According to r²SCAN, W-for-Al substitution at the Σ5 (210)[001] symmetric tilt grain boundary in NiAl of CsCl type (preferred segregation site, areal solute density 1/0.73 nm⁻²) has a distance from the W solute to the nearest Ni atom of 2.50 Å, a distance from the W solute to the nearest Al atom of 2.81 Å, a W solute charge from Bader analysis of -0.12 e and a tungsten solute atomic volume from Voronoi analysis of 13.9 Å³.
According to r²SCAN, W_Si at the (101) twin boundary of MnP-type NiSi (preferred segregation site, areal solute density 1/1.01 nm⁻²) has a distance from the W solute to the nearest Ni atom of 2.40 Å, a distance from the W solute to the nearest Si atom of 2.76 Å, a W solute charge from Bader analysis of 0.87 e and a tungsten solute atomic volume from Voronoi analysis of 14.5 Å³.